Formula  Case  Functional  Remark  Result
amorphous Ga₂O₃ (a-Ga₂O₃)  Ga atom (with a share of the trapped electrons; neighbours O at 1.89, 1.89 and 1.93 Å; nearest metal Ga at 2.54 Å; 4.1 Å from the defect) at interstitial H (charge -1; as a hydroxyl; nearest metals Ga at 2.4 Å, Ga at 2.5 Å, Ga at 2.7 Å, Ga at 2.7 Å and Ga at 2.8 Å)  HSE06 ΔSCF on r2SCAN geometries  not checked against measurements; a learned potential made the glass; metals trap two of the electrons; without the cell's charged background, about 0.2 eV higher per unit of positive charge  gallium 2p core-level binding energy minus its mean value in the film without defects -1.06 eV
amorphous Ga-Zn-O with Ga:Zn = 2:1  metal with a share of the trapped electrons at an O vacancy (charge 0)  LAK ΔSCF on r2SCAN geometries  not checked against measurements; a learned potential made the glass; some sites include a lasting rearrangement of the glass  Ga 2p binding energy minus its mean value in the defect-free film (averaged over 52 Ga sites) -0.42 eV; lowest Ga 2p binding energy shift among 52 Ga sites with respect to the Ga average in the defect-free film -1.38 eV; shift in Ga 2p core-electron binding energy (ΔCEBE) from the Ga average of the film without defects, maximum of 52 gallium sites 0.14 eV; Ga 2p XPS BE shift variability between sites where the probed atom is Ga (1 SD, n = 52) 0.30 eV; Ga 2p core-level shift (CLS) averaged over the 46 sites with 3 O as bonded neighbours and referenced to the mean Ga binding energy in the defect-free film -0.40 eV; Ga 2p core-level shift (CLS) averaged over the 6 sites with 4 O as bonded neighbours and referenced to the mean Ga binding energy in the defect-free film -0.59 eV
amorphous Ga-Zn-O with Ga:Zn = 1:2  Ga atom (neighbours O at 1.79, 1.85, 1.86 and 1.90 Å; nearest metal Ga at 2.77 Å), defect-free quenched configuration #6  LAK ΔSCF on r2SCAN geometries  not checked against measurements; a learned potential made the glass  gallium 2p core-level binding energy minus its mean value in the film without defects -0.20 eV
amorphous Ga-Zn-O with Ga:Zn = 1:5  Ga atom (with a share of the trapped electrons; neighbours O at 1.87, 1.90 and 1.94 Å; nearest metal Ga at 2.51 Å; 1.76 Å from the defect) at an O vacancy (charge 0; the missing O was bonded to 2 Ga and 1 Zn; nearest metals Ga at 1.6 Å, Ga at 1.8 Å, Zn at 2.5 Å, Zn at 3.0 Å and Zn at 3.4 Å)  LAK ΔSCF on r2SCAN geometries  not checked against measurements; a learned potential made the glass  gallium 2p core-level binding energy minus its mean value in the film without defects -0.26 eV
amorphous In-Ga oxide (In:Ga = 1:2)  Ga atom (with a share of the trapped electrons; neighbours O at 1.87, 1.97 and 2.11 Å; nearest metal In at 2.64 Å; 1.78 Å from the defect) at an O vacancy (charge 0; the missing O was bonded to 2 In and 1 Ga; nearest metals In at 1.6 Å, Ga at 1.8 Å, In at 2.7 Å, Ga at 3.0 Å and Ga at 3.3 Å)  HSE06 ΔSCF on r2SCAN geometries  not checked against measurements; a learned potential made the glass  gallium 2p core-level binding energy minus its mean value in the film without defects -0.14 eV
pseudomorphic Al0.25Ga0.75N on GaN(0001)  Ga atom (bonded to 1 H at 1.84 Å and 4 N at 1.97 to 2.04 Å; bonded to the added H; 4.2 Å into the Al0.25Ga0.75N from the interface at the Ga face (0001) of GaN) at interstitial H (charge -1; 4.8 Å into the Al0.25Ga0.75N from the interface at the Ga face (0001) of GaN) in a stack  PBEsol ΔSCF on HSE06 geometries  atoms' shifts narrowly missed their lab check; one small model of the interface; the alloy is an ordered stand-in; includes this model's interface dipole  shift in the gallium 2p core-electron binding energy from its mean inside the pristine GaN -0.56 eV; initial-state part of ΔEB(Ga 2p) w.r.t. the mean EB of interior sites in GaN with the defect absent -0.59 eV; total Ga 2p BE shift minus its initial-state part (ref. mean line inside defect-free GaN) 0.03 eV
amorphous InGaZnO4 (cooled at 3 K/ps)  Ga atom (with a share of the trapped electrons; neighbours O at 1.86, 1.91 and 1.95 Å; nearest metal Ga at 2.35 Å; 1.95 Å from the defect) at an O vacancy holding one H (charge -1; as H on metal; the missing O was bonded to 3 Ga; nearest metals Ga at 1.7 Å, Ga at 2.0 Å, Ga at 2.2 Å, Ga at 3.0 Å and Zn at 3.3 Å)  LAK ΔSCF on r2SCAN geometries  not checked against measurements; a learned potential made the glass; metals trap two of the electrons, and in HSE06 such forms are almost never as stable as charge +1; without the cell's charged background, about 0.2 eV higher per unit of positive charge  gallium 2p core-level binding energy minus its mean value in the film without defects -0.19 eV
amorphous InGaZnO₄ with an amorphous SiO₂ overlayer  Ga atom (bonded to 4 O at 1.80 to 2.03 Å; 2.8 Å from the defect's centre; 3.5 Å into the amorphous InGaZnO4 from the interface) at an O vacancy with 2 N in place of 2 O beside it (charge +5; spin moment 1 μB; 1.4 Å into the amorphous InGaZnO4 from the interface) in a stack  HSE06 ΔSCF  atoms' shifts narrowly missed their lab check; one small model of the interface; the mean of any spin-split line; includes a wider rearrangement of the stack; an unsure alignment; atoms move off their sites; the defect has rebonded away from its first site  Ga 2p binding energy shift relative to the average inside the defect-free amorphous InGaZnO₄ 1.28 eV
GaN(0001)–Al₂SiO₅ interface structure  Ga atom (bonded to 1 O at 1.91 Å and 3 N at 1.92 to 1.96 Å; bonded to the added O; 1.6 Å into the GaN from the interface at the N face (000-1) of GaN) at an N dangling bond (backed by three Ga) with O in place of the N (charge 0; 1.2 Å into the GaN from the interface at the N face (000-1) of GaN) in a stack  r2SCAN ΔSCF on HSE06 geometries  atoms' shifts narrowly missed their lab check; one small model of the interface  Ga 2p chemical shift relative to the same atom in the absence of the defect 0.19 eV
amorphous In-Ga oxide (In:Ga = 1:5)  Ga atom (with a share of the trapped electrons; neighbours O at 1.90, 1.90 and 1.91 Å; nearest metal In at 2.65 Å; 1.7 Å from the defect) at an O vacancy holding one H (charge -1; as H on metal; the missing O was bonded to 1 In and 2 Ga; nearest metals Ga at 1.7 Å, In at 1.8 Å, Ga at 2.2 Å, Ga at 3.2 Å and Ga at 3.3 Å)  HSE06 ΔSCF on r2SCAN geometries  not checked against measurements; a learned potential made the glass; metals trap two of the electrons, and in HSE06 such forms are almost never as stable as charge +1; without the cell's charged background, about 0.2 eV higher per unit of positive charge  gallium 2p core-level binding energy minus its mean value in the film without defects -0.69 eV
amorphous In-Ga-O with In:Ga = 1:1  Ga atom (with a share of the trapped electrons; neighbours O at 1.90, 1.90, 2.02 and 2.18 Å; nearest metal In at 2.65 Å; 1.71 Å from the defect) at an O vacancy with one H 3.3 Å away (charge -1; as H on metal; the missing O was bonded to 1 In and 2 Ga; the metals nearest to the vacant site are In at 1.5 Å, Ga at 1.7 Å, Ga at 2.7 Å, Ga at 3.5 Å and In at 3.7 Å)  LAK ΔSCF on r2SCAN geometries  not checked against measurements; a learned potential made the glass; metals trap two of the electrons, and in HSE06 such forms are almost never as stable as charge +1; without the cell's charged background, about 0.2 eV higher per unit of positive charge  gallium 2p core-level binding energy minus its mean value in the film without defects -0.36 eV
amorphous Ga-Zn-O with Ga:Zn = 5:1  nearest metal to an H on metal at an O vacancy holding one H (charge -1; with two electrons trapped on metals)  LAK ΔSCF on r2SCAN geometries  not checked against measurements; a learned potential made the glass; without the cell's charged background, about 0.2 eV higher per unit of positive charge; some sites include a lasting rearrangement of the glass  Ga 2p binding energy minus its mean value in the defect-free film (averaged over 21 Ga sites) -0.32 eV; lowest Ga 2p binding energy shift among 21 Ga sites with respect to the Ga average in the defect-free film -0.77 eV; shift in Ga 2p core-electron binding energy (ΔCEBE) from the Ga average of the film without defects, maximum of 21 gallium sites 0.42 eV; ΔBE(Ga 2p) vs. the defect-free film's Ga mean, avg. of the 12 sites bonded to 3 O + 1 H -0.33 eV; ΔBE(Ga 2p) vs. the defect-free film's Ga mean, avg. of the 9 sites bonded to 4 O + 1 H -0.30 eV
amorphous InGa₃Zn₂O₈ with an amorphous Al₂O₃ overlayer  Ga atom (bonded to 4 O at 1.85 to 1.97 Å; 3.0 Å from the defect's centre; 0.1 Å into the amorphous Al2O3 from the interface) at an O vacancy (charge +2; 1.9 Å into the amorphous Al2O3 from the interface) in a stack  HSE06 ΔSCF  atoms' shifts narrowly missed their lab check; one small model of the interface  Ga 2p chemical shift relative to the same atom in the absence of the defect 0.90 eV
amorphous InGaZnO_x (In/Ga/Zn molar ratio 1/1/2)  random atom, defect-free  LAK ΔSCF on r2SCAN geometries  not checked against measurements; a learned potential made the glass  ΔEB(Ga 2p) relative to the Ga average in the defect-free film (mean of 16 sites) -0.03 eV; Ga 2p BE shift vs. the defect-free film's Ga mean (lowest of 16 sites) -0.45 eV; Ga 2p core-level shift (CLS) from the mean Ga 2p BE of the defect-free film, maximum across 16 sites 0.46 eV; site-to-site variation (1σ) in the Ga 2p core-level shift across 16 sites 0.24 eV; Ga 2p core-level shift (CLS) averaged over the 11 sites with 4 O as bonded neighbours and referenced to the mean Ga binding energy in the defect-free film -0.08 eV; Ga 2p core-level shift (CLS) averaged over the 5 sites with 5 O as bonded neighbours and referenced to the mean Ga binding energy in the defect-free film 0.06 eV
SiO2 on GaN(1-100)  Ga atom (bonded to 3 N at 1.85 to 1.88 Å; 2.3 Å from the defect's centre; 1.0 Å into the GaN from the interface) at a Ga dangling bond (backed by three N) with added H (charge +2; 0.3 Å into the amorphous SiO2 from the interface) in a stack  HSE06 ΔSCF  atoms' shifts narrowly missed their lab check; one small model of the interface; the passivant doesn't stay bonded at the defect; a bond of the stack has broken; the defect has rebonded away from its first site  shift in the gallium 2p core-electron binding energy from its mean inside the pristine GaN 2.21 eV
amorphous InGaZnO_x (In/Ga/Zn molar ratio 2/3/1)  Ga atom (neighbours O at 1.89, 1.91, 1.94, 2.00 and 2.01 Å; nearest metal In at 3.11 Å), defect-free quenched configuration #6  HSE06 ΔSCF on r2SCAN geometries  not checked against measurements; a learned potential made the glass  gallium 2p core-level binding energy minus its mean value in the film without defects -0.13 eV